First-principles data

AuLi$_3$ in Fm$\bar{3}$m; GGA-PBE; N(E) within ~0.2 eV of E$_F$ 0.335 states/eV per atom; average v$_F$ 7.168 10⁵ m/s
FeNi$_3$ in R$\bar{3}$m; GGA-PBE; N(E) within ~0.2 eV of E$_F$ 1.163 states/eV per atom; average v$_F$ 2.777 10⁵ m/s; spin polarization ratio near the Fermi energy -68.80 %; maximum spin magnetic moment on a single atom 2.465 Bohr magnetons [measured: FeNi3 (phase not stated): ordered moment 2.91 μB (for Fe)]
RuPbSr$_2$O$_6$ in P4/mmm; r2SCAN meta-GGA; N(E) within ~0.2 eV of E$_F$ 0.254 states/eV per atom; spin polarization ratio near the Fermi energy -74.61 %; maximum spin magnetic moment on a single atom 1.396 Bohr magnetons
hexagonal WN in P$\bar{6}$m2, under uniaxial strain of +3.6% in the [1$\bar{1}$00] direction; GGA-PBE; N(E) within ~0.2 eV of E$_F$ 0.539 states/eV per atom; average v$_F$ 6.676 10⁵ m/s; uniaxial stress σ (positive in tension) 16.80 GPa
hexagonal InNi$_2$ in P6$_3$/mmc, 6 GPa; r2SCAN meta-GGA (remark: doubtful); N(E) within ~0.2 eV of E$_F$ 0.590 states/eV per atom
Al$_2$Sn in Immm, at the lattice parameters of GaAl$_2$; DFT-LDA; N(E) within ~0.2 eV of E$_F$ 0.418 states/eV per atom; average v$_F$ 14.19 10⁵ m/s
Ni$_2$Co$_2$GeSi$_3$ in Pm; RPBE; N(E) within ~0.2 eV of E$_F$ 0.394 states/eV per atom
Ni$_6$PtCo in P4/mmm; WC; N(E) within ~0.2 eV of E$_F$ 1.419 states/eV per atom; spin polarization ratio near the Fermi energy -72.01 %; maximum spin magnetic moment on a single atom 1.793 Bohr magnetons